DFT results

formula	symmetry	system	theory	remark	result
NiTa2Si2 (112) surface	C2/m, monoclinic	no spin	r²SCAN	-	WF 4.8 eV
W5La36SbO72	P-1, triclinic	-	r²SCAN	-	calculated E_g 0.0 eV
Al4In4Cu8SbTe15	P1, triclinic	-	HSEsol	-	formation energy -0.4 eV atom⁻¹
SrGa2O7B2 (0001) surface	R-3c, rhombohedral	-	r²SCAN+rVV10	-	surface energy γ 1.0 J m⁻²
CoMn8	I4/mmm, tetragonal	-	r²SCAN	-	net spin moment 0.0 μB per atom
AlGaTe2	P-6m2, hexagonal	-	r²SCAN	-	formation energy -0.5 eV atom⁻¹
OsNb5	Cmmm, orthorhombic	-	RPBE	-	E_ad of N using RPBE -1.83 eV
Pd5Au7	C2/m	-	r²SCAN+rVV10	-	formation energy -0.1 eV atom⁻¹
Zn16Pr2Li	R3m, rhombohedral	-	r²SCAN	4f moments left out	net spin moment 0.0 μB per atom
wurtzite-derived ZnSiN2 (120) surface	-	-	r²SCAN	-	surface energy γ 2.2 J m⁻²
wurtz-stannite CdCu2SiS4	-	-	r²SCAN	-	shear modulus of elasticity 31 GPa; elastic modulus 82 GPa
olivine-type Mg2SiS4 (121) surface	-	-	r²SCAN	-	surface energy γ 0.6 J m⁻²